First-principles data

crystal & symmetry & case & functional & remark & result \\
\hline
3C-silicon carbide & - & substitutional beryllium on the carbon site, 1E20 defects/cm3 of charge +4, Be shifted off its lattice site (interstitial-like, adjacent vacancy), phonon scattering by carriers not included & r2SCAN + T-matrix and Boltzmann transport & this method missed its lab check on dopants that give free carriers; the defect's scattering is probably a little low; may not be converged in the phonon mesh & lattice thermal conductivity at 300 K (free paths limited by boundaries to 20 nm) 26.9 W/(m K); lattice thermal conductivity at 300 K (free paths limited by boundaries to 100 nm) 54.5 W/(m K); lattice thermal conductivity at 300 K (free paths limited by boundaries to 1000 nm) 96.6 W/(m K) \\
a-Si$_3$N$_4$ slab terminated by NH$_2$ (4.3 nm⁻²) and NH (4.3 nm⁻²) & - & reaction N-H* + HfCl4 → N-HfCl3* + HCl at a full inhibitor layer of butylamine (bound by BuNH2 → C4H11N*; 1.7 per nm²), less one molecule per cell,, 1.16 nm² supercell & r2SCAN+rVV10 & not checked against measurements; its edge-sharing tetrahedra may be unusually reactive; one patch of a glass that a learned potential made; the slab has a lower form & reaction energy (from the separated reactants to the separated products) -0.95 eV \\
a shorted capacitor of polar (Pca21) Hf0.5Zr0.5O2 (001) between Si-ended CoSi2(001) electrodes & - & 16 cation planes thick, ordered alloy, fluorite-type CoSi2 strained to fit the film, abrupt single-domain model, polarization counted from cubic fluorite & RPBE on r2SCAN+rVV10 geometries & the same calculation in HSE06 missed its lab check; the electrode is strained by up to 5.1% & electron barrier (interface that the polarization points away from) 1.37 eV; electron barrier (interface that the polarization points toward) 1.35 eV; hole barrier (interface that the polarization points away from) 2.76 eV; hole barrier (interface that the polarization points toward) 2.78 eV \\
fluorine-terminated m-ZrO$_2$($\bar{1}$11) with a F surface density of 18.0 nm⁻² & - & reaction Zr* + F* + Si(CH3)3(OCH3)(g) → Zr(OCH3)* + SiF(CH3)3(g) at a top Zr atom (originally bonded to already come out onto the surface, 6.4 Å from its site, and has 6 F), restructured surface, 1.33 nm² supercell & r2SCAN+rVV10 & not checked against measurements; includes a rearrangement of the surface; the surface has many rebuilt forms, and lower ones may exist; the surface is metastable, as it has a lower form & reaction energy of the ligand's uptake -0.53 eV \\
Lu$_3$TlC & Pm$\bar{3}$m & r2SCAN-optimized geometry & LAK & its Fermi surface is small, so slight doping could change this greatly & ballistic conductance per area (across the (001) plane) 0.0445 ×10¹⁵ S/m²; ballistic conductance per area (across the (110) plane) 0.0406 ×10¹⁵ S/m²; ballistic conductance per area (across the (111) plane) 0.0415 ×10¹⁵ S/m² \\
(110) superlattice composed of the perovskites SrTiO$_3$ and BaZrO$_3$ & - & 3 and 1 cation planes in turn, stress-free, space group Pmc21, pseudocubic axes a ≤ b, single domain at 0 K and fixed strain & DFT-LDA & the same calculation in r2SCAN+rVV10 missed its lab check; the cell is polar, so this may be a frozen ferroelectric's response; its symmetry isn't settled; omits the quantum motion that keeps real SrTiO3 non-polar & mean static permittivity 111; static permittivity normal to the layers 84.4; static permittivity along a 146; static permittivity along b 146; static permittivity along c 40.2 \\
the gas-phase ion-pair formation e⁻ + TaCl4(NH2) → TaCl4⁺ + NH2⁻ + e⁻ & - & - & PBE0-D3(BJ)//ωB97X-D3(BJ) & not checked against measurements & thermochemical threshold energy at 0 K 10.17 eV \\
loss of a C atom from CH$_3$C(C)CHCC* to the Ru(0001) surface, leaving CH$_3$C(C)CHC* + C* & - & - & rev-vdW-DF2 & - & C-C distance in the transition state (breaking bond) 2.05 Å; magnitude of the transition state's imaginary frequency (rigid slab) 303 cm-1; net Bader charge on the adsorbate in the transition state -1.25 e; zero-point correction to the forward barrier -0.07 eV \\
reaction VO$_2$Br(g) + e⁻ → VO$_2$⁺(g) + Br(g) + 2e⁻ & - & - & PBE0-D3(BJ)//ωB97X-D3(BJ) & not checked against measurements & thermochemical threshold energy at 0 K 12.32 eV \\
glassy InGaZnO$_4$ & - & Ga atom (bonded to 4 O; 3.07 Å from the defect) at an O vacancy holding one H (charge +1; as H on metal; the missing O was bonded to 1 In, 1 Ga and 1 Zn; nearest metals Zn at 2.0 Å, Ga at 2.0 Å, In at 2.5 Å, Ga at 2.7 Å and Ga at 3.1 Å) & LAK on r2SCAN geometries & such values missed their lab check; a learned potential made the glass & quadrupole coupling C_Q of ⁷¹Ga 18.4 MHz \\
zinc blende GaN with Mg on 25% of the cation sites and Hf on 25% of the cation sites & - & stress-free, one quasi-random Ga24Mg12Hf12N48 cell & r2SCAN+rVV10 & - & effective coordination number of N 3.9; mean bond length of N 2.008 Å \\
Si + Rh system (two neutral atoms in free space) & - & most stable electronic state found within the spin-unrestricted approach & scalar-relativistic Hartree-Fock & unlike r2SCAN's & net number of unpaired spins (0.6 Å apart) 3 \\
baddeleyite-type hafnium oxide & - & substitutional bromine on the oxygen site, most stable configuration of each charge state & DD-r2SCAN & not checked against measurements & transition level above valence band (+3/+1) 1.21 eV; pressure coefficient of the transition level's height above the valence band (+3/+1) -18 meV/GPa; pressure coefficient of the transition level's depth below the conduction band (+3/+1) 26 meV/GPa \\
amorphous SiO2 with 4.1 OH per nm² & - & reaction O-[C4H12NSi]* + Hf(OiPr)4 → O-Hf(OiPr)3* + [C4H12NSi]OiPr (Hf(OiPr)4 = tetraisopropoxohafnium) at a full inhibitor layer of bis(dimethylamino)dimethylsilane (bound by SiMe2(NMe2)2 + H* → SiC4H12N* + C2H7N; 2.1 per nm²), less one molecule per cell,, 1.45 nm² cell & r2SCAN+rVV10 & not checked against measurements; an unconfirmed saddle; crowded by its periodic images; one patch of a glass that a learned potential made; the reference layer relaxed to a lower form; the slab has a lower form & activation barrier (from the adsorbed state) 1.51 eV \\
amorphous TiO$_2$ film surface with an areal OH density of 4.1/nm² & - & reaction O-H* + Mo(PhEt)2 → O-Mo(PhEt)(PhEt·H)* (Mo(PhEt)2 = bis(ethylbenzene)molybdenum), supercell area 1.46 nm², p$_{gas}$ = 10 Pa & transition-state theory on r2SCAN+rVV10 & this method missed its lab check on sticking probabilities; a lower path may exist; a spin crossing wasn't calculated; a structure isn't fully relaxed; an electron probably moves on adsorption; its electronic state is in doubt; one patch of a glass that a learned potential made; the adsorbed molecule is an ion; the path was followed in a higher electronic state; the product can fall back, so it assumes a further step that takes 1 s & log10 of the net rate per site in s⁻¹, ignoring competing reactions (150 °C) -5.4; log10 of the net rate per site in s⁻¹, ignoring competing reactions (250 °C) -4.6; log10 of the net rate per site in s⁻¹, ignoring competing reactions (350 °C) -5.6; log10 of the net rate per site in s⁻¹, ignoring competing reactions (450 °C) -7.0 \\
TiN (titanium nitride) & Fm$\bar{3}$m & randomly placed Ti vacancies, 12% of Ti sites, equivalent to 5.8 per 100 total lattice sites & LDA on PBEsol geometries & - & density of states at the Fermi level 0.30 states/(eV atom) \\
HNMe2 adsorbed on bare Ni(111) & - & not dissociated, surface concentration 1.20E14 cm-2 & rev-vdW-DF2 & - & shortest bond from adsorbate N to surface Ni 2.05 Å \\
clean copper (111) surface & - & reaction HfCl4 → HfCl3* + Cl* at a full inhibitor layer of ethanol (bound by EtOH → C2H5O* + ½ H2; 4.7 per nm²), 1.48 nm² supercell & r2SCAN+rVV10 & not checked against measurements; includes a rearrangement of the surface; the inhibitors move aside, over an unknown barrier & reaction energy (from the separated reactants to the adsorbed products) -2.59 eV \\
V_O + H near the interface of a-Al$_2$O$_3$ on a-SiO$_2$ & - & a-Al$_2$O$_3$ side of interface 1, d = 1.2 Å & HSE06 hybrid DFT & one site in one model; a metastable level; the glass itself may hold the carrier; this method missed its lab check & transition level above valence band of amorphous Al2O3 (+1/0) 5.03 eV \\
chlorine adatom on carbon-precovered molybdenum (110) (5.3 × 10¹⁴ C atoms/cm²) & - & surface cell area 1.12 nm² & rev-vdW-DF2 & the surface itself rearranges; the layer has a lower arrangement that the search missed & shortest bond from adsorbate Cl to surface Mo 2.50 Å \\
S + Ta system (two neutral atoms in free space) & - & energies in the center-of-mass system, collision at zero impact parameter, lowest state found & scalar-relativistic r2SCAN & not checked against measurements; lacks spin-orbit coupling, which matters here & distance of closest approach (at 1 eV) 1.637 Å; distance of closest approach (at 3 eV) 1.592 Å; distance of closest approach (at 10 eV) 1.480 Å; distance of closest approach (at 30 eV) 1.304 Å; distance of closest approach (at 100 eV) 1.046 Å; distance of closest approach (at 300 eV) 0.812 Å \\
hydroxylated bixbyite In$_2$O$_3$(111) (3.4 bridging OH per nm²) with adsorbed NH$_3$ & - & not dissociated, surface concentration 0.56E14 cm-2 & r2SCAN+rVV10 & not checked against measurements & adsorption energy (negative if bound) -1.12 eV \\
the gas-phase silylation Si(OCH3)4 + Si2H6 → CH3OSi(OCH3)(SiH3)OCH3 + SiH3OCH3 & - & - & ωB97X-D3(BJ) & - & activation entropy at 298 K and 1 bar (from separated reactants, singlet path) -193.6 J/(mol K); zero-point contribution to the activation enthalpy (from separated reactants, singlet path) 11.1 kJ/mol \\
gaseous Cu(C8H13N2)2 (C8H13N2 has SMILES CN=C(C)C=C1CCC[N-]1) & - & from the crystal with space group Pbca, 8 formula units per primitive cell, an ordered model of a disordered crystal & r2SCAN on an unrelaxed geometry taken from a crystal & - & energy of the S = 3/2 state relative to the S = 1/2 state 252 kJ/mol \\